Computed values

We ran r2SCAN+rVV10 on triclinic RbCu$_{2}$ThCl$_{8}$ (P$\bar{1}$) and found that its cell volume per atom is 27.6 Å^3/atom.
When Pa4TcTe2Se (P2/m) is calculated with r2SCAN+rVV10, the cell volume per atom is 26.0 Å^3/atom.
We ran r2SCAN meta-GGA on Sc2Mg2Zn (Cmmm) and found that its cell volume per atom is 22.1 Å^3/atom.
We ran r2SCAN meta-GGA on orthorhombic YMg$_{2}$Zn$_{10}$ (Fmmm) and found that its cell volume per atom is 16.3 Å^3/atom.
When tetragonal Cu$_{2}$AgAl$_{2}$ (P4/mbm) is calculated with r2SCAN meta-GGA, the cell volume per atom is 14.2 Å^3/atom.
We ran r2SCAN meta-GGA on tetragonal VPt$_{9}$Sn$_{2}$ (P4/mmm) and found that its cell volume per atom is 15.8 Å^3/atom.
We ran r2SCAN meta-GGA on Ba2SrB18 (P4/mmm) and found that its cell volume per atom is 10.9 Å^3/atom.
We ran r2SCAN meta-GGA on monoclinic CuMo$_{2}$O$_{7}$ (P2/c) and found that its cell volume per atom is 15.2 Å^3/atom.